First-principles data

When Hf6GaSb2 [P-62m] is calculated with r²SCAN, the Wulff shape elongation is 1.07, the flatness of the crystal's equilibrium form is 1, the area fraction of the dominant facet family in the Wulff shape is 48 %, the Wulff-averaged surface energy is 1.79 J/m², the nanoparticle formation energy (size 5 nm) is -0.283 eV atom⁻¹ and the sphericity (Wulff construction) is 0.96.

We ran RPBE on Sc₅Se₄(110) surface [I4/m] and found that its H adsorption energy (RPBE) is -0.64 eV, its S adsorption energy (RPBE) is -2.46 eV and its RPBE adsorption energy of H relative to that of S is 1.82 eV.

When the (11-20) surface of PdRhO2 [R-3m] is calculated with r²SCAN, the surface energy per unit area is 1.58 J/m².

When the neutral point defect Va_Pd in Ti₂FePd₉ [P4/mmm] is calculated with r²SCAN, the change in net spin moment caused by a single vacancy is 0.05 μ_B.

We ran r²SCAN on Fe₂Ge₃O₈(111) surface [C2/m] and found that its surface energy per unit area is 0.88 J/m².

When Zr₄InGe₇ [I4̄m2] is calculated with r²SCAN, the enthalpy of formation is -0.59 eV atom⁻¹.

When the (21-30) surface of NaAg5 [P6/mmm] is calculated with r²SCAN, the E_vac − EF is 3.60 eV.

When ordered Ag₂GaBSe₃.₈₇₅S₀.₁₂₅(111̄) surface [P1] is calculated with r²SCAN, the surface energy per unit area is 0.29 J/m².

We ran r²SCAN on GdCoSi [P4/nmm] and found that its root-mean-square band velocity at EF is 3.20 10⁵ m/s, its plasma frequency ωp along a is 3.21 eV, its b-axis plasma frequency is 3.21 eV and its ħω_p,c is 1.92 eV.

When PbMg₇Hg₄Zn₄S₁₆ [I4̄] is calculated with r2SCANh, the computed energy gap is 1.41 eV.

We ran r2SCAN+rVV10 on La₃Ni₄Ga₇(512̄) surface [C2/m] (no spin) and found that its E_vac − EF is 3.36 eV.

We ran r2SCAN+rVV10 on TiAsH [P6̄m2] and found that its incompressibility is 145 GPa.

When double perovskite Ba₂ZnWO₆(331) surface is calculated with r2SCAN+rVV10, the surface energy per unit area is 1.33 J/m².

When Nb₅Ga₄(101̄0) surface [P6₃/mcm] is calculated with r²SCAN, the E_vac − EF is 4.71 eV.

When BaAl₂Te₄ [P4/nbm] is calculated with r2SCAN+rVV10, the magnetization M is 0.00 Bohr magnetons per atom.

When CaLa₂SnN(001) surface [P4/mmm] is calculated with r2SCAN+rVV10, the surface energy per unit area is 0.99 J/m².